r²SCAN on HSE06 geometries predicts that the V_O–V_O center in zircon-type ZrSiO4 (charge -3, spin 1/2, about C1 symmetry, nucleus: O with 1 Si at 1.71 Å and 2 Zr at 2.12 to 2.20 Å, 3.9 Å from the atom with the most spin) (remark: in a test radical the isotropic part was over 25% off the all-electron value) has a ¹⁷O A_iso of 7.52 MHz and a ¹⁷O anisotropic HFCC A_aniso (A∥ = A_iso + 2A_aniso) of -1.33 MHz.

HSE06 predicts that Hg on Sn's site in rutile SnO2 (space group P42/mnm) (charge +1, spin 1/2, about C2h symmetry, nucleus: O with 2 Sn at 2.03 to 2.04 Å and 1 Hg at 2.21 Å, with the most spin, mean of 2 alike) has a ¹⁷O A_iso of -58.4 MHz, a ¹⁷O anisotropic HFCC A_aniso (A∥ = A_iso + 2A_aniso) of -49.7 MHz, an oxygen-17 quadrupole coupling constant (QCC) of 8.90 MHz, an asymmetry parameter η of 0.48, a local spin population from Voronoi analysis of 0.304 electrons and a s-orbital spin population in the atom's PAW sphere of 0.009 electrons.

DD-PBE0 on HSE06 geometries gives the V_Hf–Ti_Hf center in zircon-type HfSiO4 (charge -1, spin 1/2, about C1 symmetry, nucleus: O with 1 Si at 1.63 Å and 2 Hf at 2.11 to 2.33 Å, 2.69 Å from the atom with the most spin) (remark: this charge is never the stable one) a ¹⁷O A_iso of -8.51 MHz, a ¹⁷O anisotropic HFCC A_aniso (A∥ = A_iso + 2A_aniso) of -6.80 MHz, an oxygen-17 quadrupole coupling constant (QCC) of 3.04 MHz and a local spin population from Voronoi analysis of 0.036 electrons.

PBEsol on HSE06 geometries predicts that the O_N–O_N center in hexagonal BN (at the measured lattice, charge +1, spin 1/2, about Cs symmetry, nucleus: O with 3 B at 1.45 to 1.56 Å, part of the defect, 1.56 Å from the atom with the most spin, mean of 2 alike) has a ¹⁷O A_iso of -66.9 MHz, a ¹⁷O anisotropic HFCC A_aniso (A∥ = A_iso + 2A_aniso) of -5.78 MHz, an oxygen-17 quadrupole coupling constant (QCC) of 5.34 MHz and a local spin population from Voronoi analysis of 0.050 electrons.

r²SCAN on HSE06 geometries gives the point defect Ru_Al in corundum (Al2O3) (charge 0, spin 1/2, about C3 symmetry, nucleus: O with 3 Al at 1.85 to 2.02 Å and 1 Ru at 2.03 Å, 2.03 Å from the atom with the most spin, mean of 3 alike) (remark: in a test radical the isotropic part was over 25% off the all-electron value) a ¹⁷O A_iso of -2.27 MHz and a ¹⁷O anisotropic HFCC A_aniso (A∥ = A_iso + 2A_aniso) of -4.12 MHz.

HSE06 predicts that Ca on Ga's site next to interstitial H in β-Ga2O3 (space group C2/m) (charge +1, spin 1/2, on the Ga site with 6 O at a mean 2.00 Å, about C1 symmetry, nucleus: O with 3 Ga at 1.84 to 1.98 Å, 2.78 Å from the atom with the most spin) has a ¹⁷O A_iso of -14.4 MHz, a ¹⁷O anisotropic HFCC A_aniso (A∥ = A_iso + 2A_aniso) of -12.0 MHz, an oxygen-17 quadrupole coupling constant (QCC) of 4.10 MHz, an asymmetry parameter η of 0.50, a local spin population from Voronoi analysis of 0.067 electrons and a s-orbital spin population in the atom's PAW sphere of 0.002 electrons.

PBEsol on HSE06 geometries predicts that the V_O–N_O center in cubic Y2O3 (space group Ia-3) (charge +2, spin 1/2, about C1 symmetry, nucleus: O with 4 Y at 2.24 to 2.34 Å, 2.89 Å from the atom with the most spin) has a ¹⁷O A_iso of -5.13 MHz, a ¹⁷O anisotropic HFCC A_aniso (A∥ = A_iso + 2A_aniso) of -8.81 MHz, an oxygen-17 quadrupole coupling constant (QCC) of 1.01 MHz and a local spin population from Voronoi analysis of 0.056 electrons.

r²SCAN on HSE06 geometries predicts that the S_O–Nb_Hf center in m-HfO2 (charge -1, spin 1, on the O site with 3 Hf at a mean 2.08 Å, about C1 symmetry, nucleus: O with 2 Hf at 2.02 to 2.05 Å and 1 Nb at 2.16 Å, 2.16 Å from the atom with the most spin) (remark: in a test radical the isotropic part was over 25% off the all-electron value) has a ¹⁷O A_iso of -1.12 MHz and a ¹⁷O anisotropic HFCC A_aniso (A∥ = A_iso + 2A_aniso) of -1.40 MHz.

r²SCAN on HSE06 geometries predicts that the point defect Zn_Zr in baddeleyite (ZrO2) (charge -1, spin 1/2, about C1 symmetry, nucleus: O with 3 Zr at 2.07 to 2.18 Å, 2.39 Å from the atom with the most spin) (remark: this charge is never the stable one; in a test radical the isotropic part was over 25% off the all-electron value) has a ¹⁷O A_iso of -38.5 MHz and a ¹⁷O anisotropic HFCC A_aniso (A∥ = A_iso + 2A_aniso) of -30.5 MHz.

DD-PBE0 on HSE06 geometries gives the point defect Os_Ti in rutile TiO2 (space group P42/mnm) (charge -1, spin 1/2, about C2h symmetry, nucleus: O with 2 Ti at 1.89 to 1.95 Å and 1 Os at 2.02 Å, 2.02 Å from the atom with the most spin, mean of 2 alike) a ¹⁷O A_iso of -1.34 MHz, a ¹⁷O anisotropic HFCC A_aniso (A∥ = A_iso + 2A_aniso) of -6.71 MHz, an oxygen-17 quadrupole coupling constant (QCC) of -3.48 MHz and a local spin population from Voronoi analysis of 0.048 electrons.

PBEsol on HSE06 geometries predicts that Li on Mg's site next to N on O's site in MgO (space group Fm-3m) (charge 0, spin 1, about C2v symmetry, nucleus: O with 6 Mg at 2.09 to 2.14 Å, 2.92 Å from the atom with the most spin, mean of 2 alike) has a ¹⁷O A_iso of -2.59 MHz, a ¹⁷O anisotropic HFCC A_aniso (A∥ = A_iso + 2A_aniso) of -5.43 MHz, an oxygen-17 quadrupole coupling constant (QCC) of -1.15 MHz and a local spin population from Voronoi analysis of 0.065 electrons.

DD-PBE0 on HSE06 geometries gives Ga on Si's site next to interstitial Na in alpha-quartz SiO2 (space group P3221) (charge +1, spin 1/2, about C1 symmetry, nucleus: O with 2 Si at 1.60 to 1.63 Å, 2.54 Å from the atom with the most spin) (remark: HSE06, which gave the structure, may spread the hole too far) a ¹⁷O A_iso of -13.4 MHz, a ¹⁷O anisotropic HFCC A_aniso (A∥ = A_iso + 2A_aniso) of -8.31 MHz, an oxygen-17 quadrupole coupling constant (QCC) of -5.31 MHz and a local spin population from Voronoi analysis of 0.042 electrons.

HSE06 predicts that the O_i–Ge_La center in hexagonal La2O3 (charge +2, spin 1/2, about C1 symmetry, nucleus: O with 1 Ge at 1.77 Å and 3 La at 2.64 to 2.65 Å, 2.71 Å from the atom with the most spin) has a ¹⁷O A_iso of -3.10 MHz, a ¹⁷O anisotropic HFCC A_aniso (A∥ = A_iso + 2A_aniso) of -3.69 MHz, an oxygen-17 quadrupole coupling constant (QCC) of -6.11 MHz, an asymmetry parameter η of 0.05, a local spin population from Voronoi analysis of 0.018 electrons and a s-orbital spin population in the atom's PAW sphere of 0.001 electrons.

PBEsol on HSE06 geometries gives Ga on Hf's site next to N on O's site in HfZrO4 (space group Pc) (polar orthorhombic phase, Hf and Zr in alternate (001) planes, charge -1, spin 1/2, on the O site with 2 Hf and 1 Zr at a mean 2.11 Å, about C1 symmetry, nucleus: O with 2 Zr at 2.05 to 2.15 Å and 1 Hf at 2.13 Å, 2.86 Å from the atom with the most spin) (remark: this charge is never the stable one) a ¹⁷O A_iso of -7.76 MHz, a ¹⁷O anisotropic HFCC A_aniso (A∥ = A_iso + 2A_aniso) of -4.28 MHz, an oxygen-17 quadrupole coupling constant (QCC) of 1.62 MHz and a local spin population from Voronoi analysis of 0.026 electrons.

PBEsol on HSE06 geometries predicts that the Si_Ge–Al_Ge center in alpha-quartz GeO2 (charge +1, spin 1, about C1 symmetry, nucleus: O with 1 Al at 1.68 Å and 1 Ge at 1.73 Å, 2.95 Å from the atom with the most spin) has a ¹⁷O A_iso of -6.21 MHz, a ¹⁷O anisotropic HFCC A_aniso (A∥ = A_iso + 2A_aniso) of -9.73 MHz, an oxygen-17 quadrupole coupling constant (QCC) of -4.58 MHz and a local spin population from Voronoi analysis of 0.183 electrons.

DD-PBE0 on HSE06 geometries predicts that the point defect Os_In in bixbyite In2O3 (space group Ia-3) (charge +1, spin 1, on the In site with 6 O at a mean 2.18 Å, about Ci symmetry, nucleus: O with 1 Os at 2.05 Å and 3 In at 2.19 to 2.26 Å, 2.05 Å from the atom with the most spin, mean of 2 alike) has a ¹⁷O A_iso of 0.33 MHz, a ¹⁷O anisotropic HFCC A_aniso (A∥ = A_iso + 2A_aniso) of -2.55 MHz, an oxygen-17 quadrupole coupling constant (QCC) of -3.22 MHz and a local spin population from Voronoi analysis of 0.034 electrons.